r²SCAN+U predicts that CeYbSi₂O₇ (#5) has a volume per atom of 13.4 A^3/atom. r²SCAN+rVV10 predicts that Ba₂ScHfS₆ (#225) has a volume per atom of 24.7 A^3/atom. r²SCAN+rVV10 predicts that KPdI6 (C2/m) has a volume per atom of 37.0 A^3/atom. r²SCAN predicts that SrGa₂Si₂ (#164) has a volume per atom of 22.4 A^3/atom. r²SCAN+rVV10 predicts that RbLiU₂Se₅ (#140) has a volume per atom of 25.8 A^3/atom. r²SCAN gives K2LiIrH6 (P-3m1) a volume per atom of 14.0 A^3/atom. r²SCAN predicts that ZrCo₁₂B₆ (#166) has a volume per atom of 9.5 A^3/atom. r²SCAN gives ZrVAs (#62) a volume per atom of 16.7 A^3/atom.